According to r²SCAN+rVV10, a cubic Li(100)/tetragonal ZnSiAs2(100) stack (remark: this method failed a lab check: work of separation) has a work per unit area to separate the interface into two free surfaces of 1.78 J/m2.
At the r²SCAN+rVV10 level, the RuAl(110)/W-terminated WC(0001) interface shows a reversible work per unit area to separate the interface into two free surfaces of 5.07 J/m2, a metal–substrate work of adhesion Wa (not exceeding 2σ_metal) of 5.07 J/m2, a wetting angle of 28.5 deg and an interfacial separation of 2.31 Å.
At the r²SCAN+rVV10 level, a tetragonal ZnGa2Se4(001)/cubic BaO(100) stack, coincidence cell 2 shows a work per unit area to separate the interface into two free surfaces of 1.40 J/m2, a minimum atom–atom distance between film and substrate of 1.84 Å and an interface dipole (ID) of 2.38 eV.
At the r²SCAN+rVV10 level, Fm-3m Ag(100) on I4/mmm TaNi2(001), fit 3 shows a work per unit area to separate the interface into two free surfaces of 2.88 J/m2, a minimum atom–atom distance between film and substrate of 2.45 Å and a work function difference (film minus the substrate) of -0.971 eV.
According to r²SCAN+rVV10, a tetragonal BaZrN2(001)/cubic GaAs(110) stack, coincidence cell 2 has a work per unit area to separate the interface into two free surfaces of 0.413 J/m2, a minimum atom–atom distance between film and substrate of 3.39 Å and an interface dipole (ID) of -1.89 eV.
At the r²SCAN+rVV10 level, the Ga(010)/AlF3(10−10) interface (remark: this method failed a lab check: a work of adhesion's change between two substrates) shows a reversible work per unit area to separate the interface into two free surfaces of 0.190 J/m2, a metal–substrate work of adhesion Wa (not exceeding 2σ_metal) of 0.192 J/m2 and a wetting angle of 149 deg.
At the r²SCAN+rVV10 level, the Al3Sc(111)/β-gallia-type Al2O3(100) interface (remark: this method failed a lab check: a work of adhesion's change between two substrates) shows a reversible work per unit area to separate the interface into two free surfaces of 0.440 J/m2, a metal–substrate work of adhesion Wa (not exceeding 2σ_metal) of 0.437 J/m2 and a wetting angle of 135 deg.
At the r²SCAN+rVV10 level, a cubic TmIn3(100)/cubic Ge(100) stack (remark: this method failed a lab check: work of separation) shows a work per unit area to separate the interface into two free surfaces of 1.77 J/m2.